- PF5 [P63/mmc], +2.25% shear strain between [1-100] and [0001]: LDA theoretical energy band gap 7.33 eV
- RbNiFeAs<sub>2</sub> [I-4m2, tetragonal], constrained to the KNiFeAs<sub>2</sub> lattice: PBE theoretical energy band gap 0.00 eV
- ordered Mg<sub>0.5</sub>Cd<sub>0.5</sub>Se<sub>0.25</sub>Te<sub>0.75</sub> [Cm, monoclinic]: WC theoretical energy band gap 1.13 eV
- Al2PSb [P3m1]: PBE theoretical energy band gap 0.20 eV
- YSc<sub>2</sub>AlN<sub>4</sub> [P4/mmm, tetragonal]: r2SCAN0 theoretical energy band gap 2.27 eV
- CaSc<sub>2</sub>Si<sub>2</sub>O<sub>8</sub> [P-3c1, trigonal], constrained to the CaGa<sub>2</sub>Si<sub>2</sub>O<sub>8</sub> lattice: PBE theoretical energy band gap 4.99 eV
- CdIn<sub>2</sub>SnO<sub>4</sub> [P-3m1, trigonal]: LDA theoretical energy band gap 0.00 eV
- LaIr<sub>3</sub>Si<sub>2</sub> [P6/mmm, hexagonal], external pressure of 2.5 GPa: r²SCAN theoretical energy band gap 0.00 eV
- ordered Mg<sub>0.5</sub>Cd<sub>0.5</sub>Se [P6<sub>3</sub>mc, hexagonal]: HSE06@PBE theoretical energy band gap 2.10 eV
- FeCo<sub>2</sub>S<sub>4</sub> [C2/m, monoclinic], constrained to the FeCo<sub>2</sub>Se<sub>4</sub> lattice: PBE theoretical energy band gap 0.00 eV
- In<sub>2</sub>GaAs<sub>3</sub> [P3m1, trigonal]: HSE06 theoretical energy band gap 0.42 eV
- NbNiAl<sub>2</sub> [I-4m2, tetragonal], +1.5% isotropic strain within the (001) plane: PBE theoretical energy band gap 0.00 eV